Simulation summary

r²SCAN+U run on FeO5Ti2 (Cmcm, #63) finished: valence-band separation E_v1 − E_v2 within the VBM spin channel = 0.00 eV